First-principles data

Sc2Cr3O12 (space group #148) by r2SCAN+rVV10 => heat of formation -2.4 eV per atom
Sr8CrNb15O48 (space group #1) by DFT (r2SCAN) => G 62 GPa, elastic modulus (E) 158 GPa
YSc2Rh (space group #62) by DFT (r2SCAN) => heat of formation -0.5 eV per atom
Mg3WN4 (space group Pm) by DFT (r2SCAN) => heat of formation -1.1 eV per atom
RuTaO5 (space group #10) by DFT (r2SCAN) => heat of formation -2.0 eV per atom
Mg3V5O8 (space group #166) by r2SCAN+U => net magnetization 0.0 Bohr magnetons per atom
Sc6WN8 (space group #225) by r2SCANh => calculated band gap 1.3 eV
Ag3NiF6 (space group #14), element: Ag by r2SCAN+U+V => mean U_LR (r2SCAN) 5.19 eV, metal–ligand ⟨V⟩ (LR, r2SCAN) 0.90 eV
SrAcMgAsO6 (space group #131), neutral missing oxygen atom by DFT (r2SCAN) => change in net spin moment caused by a single vacancy 0.00 μB
GeSiH2Cl2 (space group #59) by DFT (r2SCAN) => density 2.00 g/cc, energy relative to competing phases 104 meV/atom, E_coh 3.14 eV per atom
CaY7Ag2GeSi6As3 (space group #8), (20-3) facet by DFT (r2SCAN) => surface energy γ 0.9 J/m²
Ra2InSb2F (space group #132), elements: metals by r2SCAN+rVV10 => lowest E_f (antisite pair) 2.78 eV
LiIr3O6 (space group Pnnm) by DFT (r2SCAN) => heat of formation -1.0 eV per atom
Zn16Ge16AsN31 (space group #1) by DFT (r2SCAN) => volume per atom 12 Å^3/atom
V5S8 (space group C2/m), (100) surface by PET-MAD => non-dissociative H2O adsorption energy for structures optimised and evaluated with a machine-learning interatomic potential -0.53 eV
RbInO2 (space group #166) by DFT (r2SCAN) => calculated band gap 2.8 eV
Mg2Pd6B (space group #225) by DFT (r2SCAN) => density 8.87 g/cc, energy relative to competing phases -114 meV/atom, E_coh 4.40 eV per atom, DOS at EF 0.25 per eV per atom
Zr5Bi3O (space group #193) by DFT (r2SCAN) => density 9.73 g/cc, E_coh 5.13 eV per atom, DOS at EF 0.398 per eV per atom
RaHf3V8O24 (space group #2) by r2SCAN+U (remark: the magnetic order is undecided) => net magnetization 0.1 Bohr magnetons per atom
Cr5O12 (space group #60) by r2SCAN+U => density 3.71 g/cc, energy relative to competing phases 15 meV/atom
Y3Pd4 (space group #148), (14-50) facet by DFT (r2SCAN) => surface energy γ 1.2 J/m²
Pd3Pt3GeSb2 (space group #189) by DFT (LDA) => K0 179 GPa
Ba4Mn3Ga(P2O7)4 (space group #1) by r2SCAN+U => density 4.15 g/cc, energy relative to competing phases 38 meV/atom
Zr3As2N2 (space group #164), (0001) facet by DFT (PBEsol) => work function φ 5.4 eV
La7YZr6N14 (space group R-3), (3-1-24) surface by DFT (r2SCAN) => work function φ 1.6 eV
PbHfGe4O12 (space group #12), (112) facet by r2SCAN+rVV10 (remark: about 0.6 eV less on a face of like energy) => VBM depth below vacuum (semi-local functional) 8.20 eV, electron affinity (semilocal DFT) 6.39 eV
EuAl35ON35 (space group #156) by DFT (r2SCAN) (remark: the magnetic order is undecided) => net magnetization 0.1 Bohr magnetons per atom
Sc2CuSi (space group #26) by DFT (r2SCAN) => net magnetization 0.0 Bohr magnetons per atom
CuPN2 (space group I-42d) by r2SCAN+rVV10 => K0 228 GPa
Mg2HgTe3 (space group Pnnm), Li on Mg's site by derived from HSE06, and from the study of a defect (r2SCAN+rVV10, against HSE06's band edges) => depth of the dopant acceptor level from the nearest band edge 0.41 eV
WCoB (space group #12) by DFT (r2SCAN) => highest magnetic moment on any atom 0.74 μB, saturation magnetization 0.00 T, absolute value of the spin polarization at EF 0.00 %, energy advantage of parallel spin alignment over the best alternative arrangement -15.2 meV per magnetic atom
In2AlAs3 (space group #9) by r2SCAN+rVV10 => density 5.10 g/cc, energy relative to competing phases 4 meV/atom, E_coh 3.48 eV per atom